Computed values

Within GGA-PBEsol, Zn substituting for Co (14-fold site) in RuCo2Ni2Al5 (space group Cm) (1 in 6) is found to have a ΔE_sub of 1.16 eV. Within HSE06, a neutral gallium-on-arsenic antisite (site 4 of 5) in In7GaP3As5 (space group P1) (32-atom cell, from the pure elements) (remark: doubtful: it includes the strain energy of another functional's geometry) is found to have a defect formation energy of 2.47 eV. Within r2SCAN+SOC, Mo substituting for Pt in Pt (space group Fm-3m) (1 in 27) (remark: doubtful) is found to have a ΔE_sub of -1.47 eV. Within HISS, YScIrNi (1 1 0) (space group F-43m) (6.9 Å film) is found to have a workfunction of 3.57 eV. Within HSE06, RbMg4Sb3 (space group P4/mmm) is found to have a calculated largest energy gap near the Fermi level of 1.339 eV and a calculated HOMO-LUMO gap of 1.339 eV. Within GGA-PBEsol, Ca2IrRh3 (space group R-3m) is found to have a volume of 17.4 Å^3/atom. LaAg2Zn (11-20) (space group R-3m) (9.1 Å film) was studied in HSE12+SOC (remark: doubtful: it includes the strain energy of another functional's geometry), where its E_surf equals 0.92 J m-2. Within r²SCAN, a tantalum dopant on a scandium site in ScCo3B2 (space group P6/mmm) (1 in 6) is found to have a density of electronic states g(E) within roughly 0.4 eV on either side of the Fermi level of 0.506 states/eV per atom. A (101) thin film of Mg3AuAg2 (about 9 Å thick ({310} on the underlying cubic axes), with Cd for the outermost Ag) was studied in TM, where its density of electronic states g(E) within roughly 0.2 eV on either side of the Fermi level equals 0.406 states/eV per atom. Within HSE06, RuPd3Ge4 (space group Pm) is found to have a calculated band gap E_g of 0.00 eV. Within HSE06, ZnIn2SnO6 (space group R3) is found to have a calculated largest energy gap near the Fermi level of 2.973 eV and a calculated HOMO-LUMO gap of 2.973 eV. The (010) surface of InGaTe3 (space group Cc) (6.4 Å film) was studied in HSE12s, where its calculated E_g (direct) equals 1.368 eV.